GeSi5C6 (P3m1), on the lattice of SnSi5C6
functional: GW (G0W0 from r2SCAN)
computed bandgap: 2.66 eV

V2CuSi (P4/mmm), in the V2CuAl lattice
functional: HSE06 hybrid DFT
computed bandgap: 0.00 eV

Ag2Ga2SeSTe2 (C2), +0.5% biaxial strain parallel to (001)
functional: mBJ
computed bandgap: 1.48 eV

Ta2PtAl3 (P63/mmc)
functional: DFT (PBEsol)
computed bandgap: 0.00 eV

NiY2GeO6 (R-3)
functional: QSGW
computed bandgap: 7.15 eV

ZrTiSi2O8 (I-4m2)
functional: HSEsol
computed bandgap: 4.34 eV

LaYMn2Ru2P4 (C222)
functional: HSE06 hybrid DFT
computed bandgap: 0.00 eV

SiSSe (Ima2), at p = 2 GPa
functional: HSE06+D3
computed bandgap: 3.03 eV

YN2 (C2/c), in the LaN2 lattice
functional: HSE06 hybrid DFT
computed bandgap: 0.00 eV

BaMg2AsBi (P3m1)
functional: B3PW91
computed bandgap: 1.52 eV

Ge2N2O (Cmc21), uniaxial strain ∥ [010]: +2%, transverse dimensions constant
functional: HSE06 hybrid DFT
computed bandgap: 4.36 eV

HfPtNiZn (F-43m), +1% biaxial strain parallel to (111)
functional: HSE06 hybrid DFT
computed bandgap: 0.00 eV

BaSn2 (Pnma)
functional: HSE06 hybrid DFT
computed bandgap: 0.39 eV

CuGa2AsSeS (C2221)
functional: GW (G0W0 from r2SCAN)
computed bandgap: 0.58 eV

CsNa2RhCl6 (R-3), at p = 2 GPa
functional: MS2
computed bandgap: 2.75 eV

SrMg2As2O8 (R-3)
functional: PBEsol+D3(BJ)
computed bandgap: 3.04 eV

BaRu2BGe2 (P4/mmm)
functional: SOGGA
computed bandgap: 0.00 eV

V3Mo5 (P4/mmm), at 16 GPa
functional: HSE06 hybrid DFT
computed bandgap: 0.00 eV

Rb2NaLiS2 (P-4m2)
functional: rMGGAC
computed bandgap: 3.99 eV

NaCaCO3F (P-6m2)
functional: DFT (PBEsol)
computed bandgap: 3.89 eV

ScGaN2 (Pmc21)
functional: HSE06 hybrid DFT
computed bandgap: 3.69 eV

TeSe2 (C2/m)
functional: HISS
computed bandgap: 0.91 eV

YScGe2 (Pm)
functional: DFT (PBEsol)
computed bandgap: 0.00 eV

Ag9Li (P4/mmm)
functional: SOGGA
computed bandgap: 0.00 eV